Simulation summary

(111)-oriented Tb₂Ni₂In surface (Cmmm), slab: large / r2SCAN / r²SCAN ΔE_ads(Cl): -2.54 eV / ΔE_OH* (r2SCAN): -2.03 eV / ΔE(Cl*) − ΔE(OH*) computed with r2SCAN: -0.514 eV
W₂Si (Fddd) / r2SCAN (remark: −2.18 eV on another face) / r²SCAN ΔE_ads(Cl): -1.97 eV
(0001)-oriented MnAl₃ surface (P-6m2), slab: large / r2SCAN / r²SCAN ΔE_ads(Cl): -1.975 eV
Mo6Co7 (R-3m), (0001) surface / r2SCAN / r²SCAN ΔE_ads(Cl): -2.142 eV
(101)-oriented MgPtIn surface (Pnma), slab: large / r2SCAN / r²SCAN ΔE_ads(Cl): -1.82 eV / ΔE_OH* (r2SCAN): -1.44 eV / ΔE(Cl*) − ΔE(OH*) computed with r2SCAN: -0.38 eV
TiMn2Al5 (I4/mmm), (001) surface, slab: large / r2SCAN / r²SCAN ΔE_ads(Cl): -1.697 eV
(10-2)-oriented LaSeS surface (P2₁/c), slab: large / r2SCAN / r²SCAN ΔE_ads(Cl): -1.10 eV
(111)-oriented FeCoAl₂ surface (P4/mmm), slab: large / r2SCAN / r²SCAN ΔE_ads(Cl): -1.349 eV
(100)-oriented BiIrO₄ surface (C2/c) / r2SCAN / r²SCAN ΔE_ads(Cl): -0.02 eV
(001)-oriented Ti₂Cu surface (I4/mmm) / r2SCAN / r²SCAN ΔE_ads(Cl): -2.967 eV
(023)-oriented Y₃Mg₂Cu₃ surface (Cmcm), slab: large / r2SCAN / r²SCAN ΔE_ads(Cl): -3.40 eV / ΔE_OH* (r2SCAN): -2.87 eV / ΔE(Cl*) − ΔE(OH*) computed with r2SCAN: -0.531 eV
(0001)-oriented Y₂Zn₁₇ surface (R-3m), slab: large / r2SCAN / r²SCAN ΔE_ads(Cl): -1.94 eV / ΔE_OH* (r2SCAN): -1.40 eV / ΔE(Cl*) − ΔE(OH*) computed with r2SCAN: -0.54 eV